DFT results

r²SCAN+rVV10 gives C16H12K2O6 [P21/c] an electrons per atom (filled shells, K 3p) of 6.0, a band centre from the valence band top (filled shells, K 3p) of -11.33 eV, an electrons per atom (filled shells, H 1s) of 0.7, a band centre from the valence band top (filled shells, H 1s) of -5.73 eV, an electrons per atom (filled shells, C 2p) of 2.7 and a band centre from the valence band top (filled shells, C 2p) of -4.87 eV.
r²SCAN predicts that Ga3Nb2Zn3 [Pmmm] has an electrons per atom (filled shells, Ga 4p) of 2.5 and a band centre from the Fermi level (filled shells, Ga 4p) of -4.46 eV.
r²SCAN gives CrK3O8 [I-42m] an electrons per atom (filled shells, K 3p) of 6.0, a band centre from the valence band top (filled shells, K 3p) of -12.50 eV, an electrons per atom (filled shells, Cr 3d) of 3.9, a band centre from the valence band top (filled shells, Cr 3d) of -3.18 eV, an electrons per atom (filled shells, O 2p) of 4.4 and a band centre from the valence band top (filled shells, O 2p) of -3.83 eV.
r²SCAN predicts that Ca3Pd2Sn3 [C2/m] has an electrons per atom (filled shells, Pd 4d) of 9.5, a band centre from the Fermi level (filled shells, Pd 4d) of -3.33 eV, an electrons per atom (filled shells, Sn 5s) of 1.6, a band centre from the Fermi level (filled shells, Sn 5s) of -7.26 eV, an electrons per atom (filled shells, Sn 5p) of 3.3 and a band centre from the Fermi level (filled shells, Sn 5p) of -2.26 eV.